{"compound": "Rb2LiPO4", "space_group": "#36", "system": "H at an interstitial site (H_i)", "method": "derived from HSE06, and from the study of a defect (r²SCAN, against HSE06's band edges)", "E_form(H⁺) at the H donor level [eV]": 2.88}
{"compound": "Ag2CdSiS4", "space_group": "Pc", "system": "elements: metals", "method": "HSE06 hybrid DFT", "lowest formation energy of an AB + BA antisite defect pair [eV]": 0.25}
{"compound": "CaTiTeO6", "space_group": "P312", "method": "HSE06 hybrid DFT", "mean atomic volume [Å³/atom]": 12.8}
{"compound": "B", "space_group": "Pnnm", "system": "Pd on B's site", "method": "the study of a defect (r²SCAN, against HSE06's band edges)", "formation energy of the defect with the Fermi level at mid-gap, under growth conditions that favour it [eV]": 2.95}
{"compound": "Mn3FeAl4", "space_group": "#139", "method": "r2SCAN meta-GGA", "mean atomic volume [Å³/atom]": 13.6}
{"compound": "MgHg2Cd2Te5", "space_group": "#119", "method": "G0W0 with spin-orbit coupling", "calculated band gap Eg [eV]": 0.94}
{"compound": "Pt3Ti(SO4)4", "space_group": "P1", "method": "HSE06 hybrid DFT", "calculated min. direct gap [eV]": 2.75}
{"compound": "YNiSi3", "space_group": "#65", "method": "r2SCAN meta-GGA", "modulus of rigidity [GPa]": 94, "elastic modulus [GPa]": 226}
{"compound": "Gd3InTa12O36", "space_group": "Cm", "system": "(110) surface", "method": "r2SCAN meta-GGA", "surface energy [J/m²]": 1.25}
{"compound": "GaAsO2", "space_group": "#194", "method": "r2SCAN meta-GGA", "compression modulus [GPa]": 164}
{"compound": "SrIrIn2", "space_group": "Cmcm", "method": "GGA-PBEsol", "compression modulus [GPa]": 65}
{"compound": "Y2Sc3Pd4Si6", "space_group": "Immm", "system": "(015) surface", "method": "r2SCAN meta-GGA", "surface energy [J/m²]": 1.63}
{"compound": "Ca3Ga2Ge4O14", "space_group": "C2", "method": "r2SCAN meta-GGA", "ion-clamped dielectric constant (r²SCAN)": 3.32}
{"compound": "TTCP (Ca4O(PO4)2)", "system": "In substitutional on Ca (In_Ca)", "method": "the study of a defect in HSE06 (with r²SCAN's lattice and size correction)", "depth of the defect donor level from the conduction band edge (HSE06 hybrid functional) [eV]": 2.62, "HSE06 defect acceptor level above the VBM [eV]": 3.68, "HSE06 ionization energy of the deepest defect level, measured from the nearer band edge [eV]": 2.62}
{"compound": "LuBiO3", "space_group": "#161", "method": "HSE06 hybrid DFT", "formation enthalpy [eV/atom]": -2.35}
{"compound": "catamarcaite (Cu6GeWS8)", "method": "r2SCAN meta-GGA", "formation enthalpy [eV/atom]": -0.48}
{"compound": "As2Te3 (001) surface", "space_group": "#11", "method": "r²SCAN+rVV10", "valence band maximum below the vacuum level [eV]": 4.98}
{"compound": "Cu2Au5In", "space_group": "P4/mmm", "method": "r2SCAN meta-GGA", "theoretical density [g cm⁻³]": 15.48, "signed distance to the hull of all other phases (positive above) [meV atom⁻¹]": 11, "cohesive energy Ec [eV/atom]": 3.51, "density of states at the Fermi energy [per eV per atom]": 0.31}
{"compound": "Pt3Te8", "space_group": "R-3", "system": "(10-10) surface", "method": "r²SCAN+rVV10", "E_vac − EF [eV]": 4.72}
{"compound": "KLiSe", "space_group": "#129", "system": "no spin", "method": "r2SCAN meta-GGA", "calculated min. direct gap [eV]": 3.24}
{"compound": "CuNiMnO4", "space_group": "#91", "method": "r²SCAN+U", "formation enthalpy [eV/atom]": -1.37}
{"compound": "Pd3Ga7", "space_group": "#229", "system": "neutral Pd monovacancy (V_Pd), Pd-rich", "method": "r2SCAN meta-GGA", "formation energy [eV]": 2.04}
{"compound": "MgNiAl4", "space_group": "Pmma", "method": "r2SCAN meta-GGA", "lowest formation energy of an AB + BA antisite defect pair [eV]": 0.76}
{"compound": "Fe3InSn2", "space_group": "#191", "method": "r2SCAN meta-GGA", "mean atomic volume [Å³/atom]": 18.1}
{"compound": "TiAuAl (0001) surface", "space_group": "#194", "method": "r2SCAN meta-GGA", "DFT-r2SCAN adsorption energy of atomic fluorine [eV]": -2.381}
{"compound": "Ti2GaN MAX phase", "method": "the RPA on formation and cohesion (on r²SCAN's orbitals)", "remark": "from hcp Ti", "ΔEf^RPA [eV/atom]": -1.22}
{"compound": "Lu6TaBi2", "space_group": "#189", "method": "r2SCAN meta-GGA", "modulus of rigidity [GPa]": 38, "elastic modulus [GPa]": 95}
{"compound": "behierite (TaBO4)", "method": "HSE06 hybrid DFT", "calculated band gap Eg [eV]": 5.26}
{"compound": "Tl2ZnGeTe4", "space_group": "#121", "method": "HSE06 hybrid DFT", "valence band complexity factor Nv*K* from HSE06": 2.9, "smallest eigenvalue of the HSE06 hole effective mass tensor [m_e]": 0.40, "HSE06 hole effective mass along the heaviest direction [m_e]": 3.13, "smallest HSE06 direct gap between the top two valence bands near the band edge [eV]": 0.38, "assured p-type complexity factor at the HSE06 level": 2.9, "assured hole DOS mass mdh calculated with the HSE06 hybrid functional [m_e]": 1.15}
{"compound": "CaNi2Si2 (102) surface", "space_group": "#139", "system": "no spin", "method": "r2SCAN meta-GGA", "E_vac − EF [eV]": 3.48}
{"compound": "TiFeCoAl", "space_group": "F-43m", "system": "(110) surface", "method": "band alignment in G0W0 (on r²SCAN's bands)", "depth of the G0W0 conduction band minimum below the vacuum level at the most stable surface [eV]": 4.00}
{"compound": "NbMo5", "space_group": "Cmmm", "method": "r2SCAN meta-GGA", "mean atomic volume [Å³/atom]": 16.0}